Simulation summary

HgIn4Te3 [P2/c, no. 13] was studied in r2SCAN with the coupling to phonons, where its Sommerfeld constant γ from r2SCAN equals 10.36 mJ/(mol K²).
Within r2SCAN+rVV10, Cu2HfTe3 [C2/m, no. 12] is found to have a mass per unit volume of 7.78 g/cc, an energy relative to the most stable decomposition products of -24 meV per atom and a crystal binding energy relative to isolated atoms of 4.29 eV per atom.
Sr4Ga11Ge12 [Pm-3n] was studied in DFT (r2SCAN), where its formation energy equals -0.3 eV per atom.
Within hybrid DFT (HSE06), KYHf3CN4 [P63mc, no. 186] is found to have a HSE06 BTE lattice thermal conductivity κ_L in the best-conducting direction at 300 K of 21.37 W/(m·K).
Within DFT (r2SCAN), the (11-23) surface of Os4AlSi3 [R3] is found to have a γ_surf of 2.5 J m⁻².
Within DFT (r2SCAN), CaTa2SbO3N3 [R3] is found to have a mass per unit volume of 7.91 g/cc, an energy relative to the most stable decomposition products of 251 meV per atom and a crystal binding energy relative to isolated atoms of 6.10 eV per atom.
Within r2SCAN+rVV10, TlNdS2 [R-3m] (remark: 4f moments left out) is found to have a net magnetic moment μ of 0.0 μB/atom.
Within DFT (r2SCAN), Sr3La2O6(11-1) surface [C2/m, no. 12] is found to have a γ_surf of 0.7 J m⁻².
thorium molybdate (ThMo2O8) [P-3m1, no. 164] was studied in DFT (r2SCAN), where its shear elastic modulus equals 11 GPa and its Young's modulus of elasticity equals 29 GPa.
V2GeC MAX phase was studied in DFT (r2SCAN), where its B_0 equals 196 GPa. As measured, V2GeC (P63/mmc) has a bulk modulus of 165 GPa (MAX phase).
YSbTe4 [P4mm, no. 99] was studied in optB86b-vdW, where its atomic volume equals 31 Å^3/atom.
Within DFT (r2SCAN), Ba4FeZnN2 [P4/mmm, no. 123] is found to have a computed bandgap energy of 0.0 eV.